Simulation summary

Crystal	Symmetry	System	Method	Remark	Result
titanium nitride	Fm-3m, No. 225	Si_Ti at the (111) CTB with a cation twin plane	PBEsol on r²SCAN geometries	not checked against measurements; the reference site may not be converged	segregation energy at the site closest to the fault plane (negative = bound) 1.801 eV; minimum segregation energy among sites near the fault, negative if attractive -0.158 eV
CdS	P63mc	Al on Cd's site at the I2 stacking fault on (0001), charge +1	HSE06 on r²SCAN geometries	not checked against measurements	dopant segregation energy at the site closest to the fault plane, taken from the side of the polar fault with the lower dopant energy, negative values meaning segregation is favored 0.041 eV; minimum segregation energy over sites near the planar fault, for the side of the polar fault on which the defect has the lower energy, negative if bound to the fault 0.001 eV
molybdenum	Im-3m, No. 229	Ta substituting for Mo at the unstable stacking fault for 1/2[11-1] slip on (112)	RPBE on r²SCAN geometries	not checked against measurements	segregation energy at the site closest to the fault plane (negative = bound) 0.095 eV; minimum segregation energy among sites near the fault, negative if attractive 0.054 eV
gallium antimonide	F-43m, No. 216	Ga-site Be at the (111) ISF, q = -1	HSE06 on r²SCAN geometries	not checked against measurements	dopant segregation energy at the site closest to the fault plane, taken from the side of the polar fault with the lower dopant energy, negative values meaning segregation is favored 0.046 eV; minimum segregation energy over sites near the planar fault, for the side of the polar fault on which the defect has the lower energy, negative if bound to the fault 0.014 eV
aluminum	Fm-3m, No. 225	Al-site Se at the (111) ISF	r²SCAN (VASP)	not checked against measurements; a lower structure may be missing	segregation energy at the site closest to the fault plane (negative = bound) -0.148 eV
AlN	P63mc	Sb on Al's site at the inversion domain boundary of the type IDB* on (10-10), charge 0	PBEsol on r²SCAN geometries	not checked against measurements	segregation energy at the site closest to the fault plane (negative = bound) -0.116 eV
gallium phosphide	F-43m, No. 216	Tl substituting for Ga at the (110) antiphase boundary, laterally displaced from the ideal structure, net charge 0 e (e > 0)	HSE06 on r²SCAN geometries (VASP)	not checked against measurements; the reference site may not be converged	segregation energy at the site closest to the fault plane (negative = bound) -0.250 eV
SiC	F-43m	P on C's site at the coherent twin boundary on (111), a rotation twin, charge +1	PBEsol on r²SCAN geometries	not checked against measurements	dopant segregation energy at the site closest to the fault plane, taken from the side of the polar fault with the lower dopant energy, negative values meaning segregation is favored 0.040 eV; minimum segregation energy over sites near the planar fault, for the side of the polar fault on which the defect has the lower energy, negative if bound to the fault -0.031 eV
copper	Fm-3m, No. 225	Ti substituting for Cu at the unstable stacking fault for 1/6[11-2] slip on (111)	RPBE on r²SCAN geometries	not checked against measurements	segregation energy at the site closest to the fault plane (negative = bound) -0.024 eV
Ru	P63/mmc	Rh on Ru's site at the coherent twin boundary on (10-11)	r2SCAN meta-GGA	not checked against measurements	ΔE_seg (smaller-volume site in the fault plane, negative = segregation favored) -0.026 eV; minimum segregation energy among sites near the fault, negative if attractive -0.033 eV
ruthenium aluminide	Pm-3m, No. 221	Al-site Nb at the (110) generalized stacking fault, at the energy maximum along the [001] slip path,	RPBE on r²SCAN geometries	not checked against measurements; the reference site may not be converged; the straight path's top, though a path that relaxes sideways is lower	segregation energy at the site closest to the fault plane (negative = bound) 0.676 eV; minimum segregation energy among sites near the fault, negative if attractive 0.004 eV
Au	Fm-3m	Nb on Au's site at the coherent twin boundary on (111)	PBEsol on r²SCAN geometries	not checked against measurements	segregation energy at the site closest to the fault plane (negative = bound) 0.079 eV; minimum segregation energy among sites near the fault, negative if attractive 0.030 eV